NaCdBr3 (R-3, #148) | PBEsol | lowest zone-center optical phonon frequency (negative if imaginary): 45.10 cm^-1 | one-third of the trace of the high-frequency dielectric tensor: 3.670 | direction-averaged n(0): 1.916 | birefringence (ne − no): -0.052
double perovskite Pb2FeMoO6 | MACE-MPA-0 (machine-learned potential) | lowest zone-center optical phonon frequency (negative if imaginary): -142.5 cm^-1
MnCuNi2Al4 (P4/mmm, #123) | PBEsol | lowest zone-center optical phonon frequency (negative if imaginary): 139.1 cm^-1
Fr4MgP2 (R-3m, #166) | PBEsol | lowest zone-center optical phonon frequency (negative if imaginary): 24.59 cm^-1
C13H9NSe (P2_12_12_1, #19), at a pressure of 1 GPa | MACE-MPA-0+D3(BJ) (machine-learned potential) (remark: doubtful: it relaxed to a cell whose proportions differ from the given one's by over 8%) | lowest zone-center optical phonon frequency (negative if imaginary): 19.20 cm^-1
Ag2ZnSnS4 (P-42c) | MACE-MPA-0 (machine-learned potential) | lowest zone-center optical phonon frequency (negative if imaginary): 37.72 cm^-1
Mo4Mn5CrCo2 (C2/m) | PBEsol | lowest zone-center optical phonon frequency (negative if imaginary): 82.87 cm^-1
Ag7Si2 (P-3m1, #164) | PET-OMat-S (machine-learned potential) | lowest zone-center optical phonon frequency (negative if imaginary): 23.11 cm^-1
BaAl2ZrO6 (P4/mmm) | SevenNet-0 (machine-learned potential) | lowest zone-center optical phonon frequency (negative if imaginary): -244.1 cm^-1
Sr2Sc2O5 (P4/mmm) | PBEsol | lowest zone-center optical phonon frequency (negative if imaginary): -46.44 cm^-1 | one-third of the trace of the high-frequency dielectric tensor: 4.323 | direction-averaged n(0): 2.079 | birefringence (ne − no): -0.052
HgMgTe2 (P63mc) | PBEsol | lowest zone-center optical phonon frequency (negative if imaginary): 15.31 cm^-1
C28H14Cl2N4 (P-1, #2) | rVV10 | lowest zone-center optical phonon frequency (negative if imaginary): 51.30 cm^-1